We ran r²SCAN on Mg15In in #187 and found that its volume-normalised absorption cross-section of a small spherical particle in water over 400–700 nm is 4.5 μm²/μm³ and its volume-normalised absorption cross-section of a small spherical particle in water over 700–1350 nm is 1.1 μm²/μm³.
When LaYNi2Ge2 in P-3m1 is calculated with r²SCAN, the volume-normalised absorption cross-section of a small spherical particle in water over 400–700 nm is 27 μm²/μm³ and the volume-normalised absorption cross-section of a small spherical particle in water over 700–1350 nm is 5.6 μm²/μm³.
We ran r2SCAN+rVV10 on RhAuBi4 in #123 and found that its volume-normalised absorption cross-section of a small spherical particle in water over 400–700 nm is 13 μm²/μm³ and its volume-normalised absorption cross-section of a small spherical particle in water over 700–1350 nm is 4.9 μm²/μm³.
We ran r²SCAN on BaRhIr2Ga4 in #166 and found that its volume-normalised absorption cross-section of a small spherical particle in water over 400–700 nm is 18 μm²/μm³ and its volume-normalised absorption cross-section of a small spherical particle in water over 700–1350 nm is 6.0 μm²/μm³.
When Hf3RuAl3Ge2 in #189 is calculated with r²SCAN, the volume-normalised absorption cross-section of a small spherical particle in water over 400–700 nm is 9.9 μm²/μm³ and the volume-normalised absorption cross-section of a small spherical particle in water over 700–1350 nm is 4.6 μm²/μm³.
When Ba2Y3S6 in C2/m is calculated with r2SCAN+rVV10, the volume-normalised absorption cross-section of a small spherical particle in water over 400–700 nm is 1.3 μm²/μm³ and the volume-normalised absorption cross-section of a small spherical particle in water over 700–1350 nm is 12 μm²/μm³.
When Ca5Au2In in #140 is calculated with r²SCAN, the volume-normalised absorption cross-section of a small spherical particle in water over 400–700 nm is 46 μm²/μm³ and the volume-normalised absorption cross-section of a small spherical particle in water over 700–1350 nm is 5.9 μm²/μm³.
We ran r²SCAN on SrCaPt4 in #216 and found that its volume-normalised absorption cross-section of a small spherical particle in water over 400–700 nm is 21 μm²/μm³ and its volume-normalised absorption cross-section of a small spherical particle in water over 700–1350 nm is 4.9 μm²/μm³.